Simulation summary

CuNiSc (I4mm), (110) facet, slab thickness = 11.3 Å; DFT-PBEsol; surface energy per unit area 1.4 J m-2
Ga₂RhSr₆ (P6̄2m), (101̄0) facet, slab thickness = 15.3 Å; DFT-r2SCAN; surface energy per unit area 0.5 J m-2
Co₅Ta (Cmmm), (100) facet, slab thickness = 7.1 Å; r²SCAN+rVV10; surface energy per unit area 3.0 J m-2
RhNb (Pmma), (110) facet, slab thickness = 7.8 Å; DFT-HSE06 (remark: doubtful: it includes the strain energy of another functional's geometry); surface energy per unit area 2.6 J m-2
Al₃InAs₂Sb₂ (P3m1), (112̄0) facet, slab thickness = 4.2 Å; DFT-PBEsol; surface energy per unit area 0.5 J m-2
Ir7Rh2 (P-31m), (10-10) surface, 8.1 Å film; DFT (LDA) (remark: doubtful: it includes the strain energy of another functional's geometry); surface energy per unit area 3.3 J m-2
InPtMg₂Sr (I4mm), (100) facet, slab thickness = 8.7 Å; PET-OMAD-S (machine-learned potential); surface energy per unit area 0.8 J m-2
Zn2TaN3 (Cmc21), (100) surface, 14.6 Å film; vdW-DF-cx (remark: doubtful: it includes the strain energy of another functional's geometry); surface energy per unit area 1.2 J m-2
ZnCd₂MgS₄ (R3m), (112̄0) facet, slab thickness = 4.0 Å; HISS (remark: doubtful: it includes the strain energy of another functional's geometry); surface energy per unit area 0.4 J m-2
V₂WO₆ (P4₂/mnm), (001) facet, slab thickness = 4.3 Å; BEEF-vdW (remark: doubtful: it includes the strain energy of another functional's geometry); surface energy per unit area 1.4 J m-2
AuTa₃ (P4/mmm), (110) facet, slab thickness = 9.5 Å; HSE03 (remark: doubtful: it includes the strain energy of another functional's geometry); surface energy per unit area 2.3 J m-2
PtMg₂SrGe (I4mm), (100) facet, slab thickness = 8.8 Å; PET-MAD-S 1.6 (machine-learned potential); surface energy per unit area 1.0 J m-2
Hf₃N (P6₃22), (112̄0) facet, slab thickness = 13.8 Å; DFT-PBEsol; surface energy per unit area 2.8 J m-2
AlInAsSb (R3m), (112̄0) facet, slab thickness = 6.5 Å; DFT-HSE06; surface energy per unit area 0.5 J m-2
SnZnSc (Pnma), (010) facet, slab thickness = 8.6 Å; DFT-r2SCAN; surface energy per unit area 1.1 J m-2
CuNiCo₂ (R3m), (112̄0) facet, slab thickness = 3.7 Å; DFT-r2SCAN (remark: doubtful: it includes the strain energy of another functional's geometry); surface energy per unit area 2.4 J m-2
YCo4Sn2Ge4 (I-42m), (001) surface, 12.5 Å film; DFT-HSE06 (remark: doubtful: it includes the strain energy of another functional's geometry); surface energy per unit area 1.5 J m-2
AlCsTe₂ (I4/mcm), (101) facet, slab thickness = 13.9 Å; DFT-PBEsol; surface energy per unit area 0.3 J m-2
Zn₂MgO₃ (P3̄m1), (112̄0) facet, slab thickness = 7.5 Å; rigid-ion Morse (force field); surface energy per unit area 2.0 J m-2
KAuSe (Cmcm), (010) surface, 16.3 Å film; r²SCAN+D3(BJ) (remark: doubtful: it includes the strain energy of another functional's geometry); surface energy per unit area 0.3 J m-2
PtRh₂Ir (P4/mmm), (110) facet, slab thickness = 5.7 Å; DFT (LDA) (remark: doubtful: it includes the strain energy of another functional's geometry); surface energy per unit area 3.2 J m-2
LaBa₃S₄ (P2/c), (010) facet, slab thickness = 8.7 Å; r²SCAN+SOC (remark: doubtful: it includes the strain energy of another functional's geometry); surface energy per unit area 0.7 J m-2
Ag8Al3 (C2/m), (100) surface, 8.8 Å film; LDA (VWN) (remark: doubtful: it includes the strain energy of another functional's geometry); surface energy per unit area 1.4 J m-2
Al₂V₅ (C2/m), (100) facet, slab thickness = 9.1 Å; DFT-HSE06 (remark: doubtful: it includes the strain energy of another functional's geometry); surface energy per unit area 2.6 J m-2